1. GeTa₂O₆ [No. 15]: DFT (r2SCAN) total magnetic moment per atom 0.00 μB per atom
2. CuBi₂Sb₂ [No. 166]: r²SCAN+D4 total magnetic moment per atom 0.00 μB per atom
3. Rh2O3(II)-type Al₂O₃: DFT (r2SCAN) total magnetic moment per atom 0.00 μB per atom
4. Sr₃LaSbTe₃ [No. 123]: r²SCAN+rVV10 ΔE_f -1.84 eV/atom
5. CaY₂Al₆ [No. 141], compare: mixture: LDA against the same mixture relaxed again LDA energy relative to the mixture of competing phases 10 meV/atom
6. Ir2Pd [P-3m1]: DFT (LDA) volume per atom 13.9 A^3/atom
7. Nb₂SiTe₄ [No. 14]: r²SCAN+rVV10 incompressibility 40 GPa
8. CsIn₄As₃Se₂ [No. 115]: r²SCAN+rVV10 D_calc 5.39 g/cm^3, energy above the convex hull of competing phases 21 meV/atom, energy of cohesion 3.25 eV/atom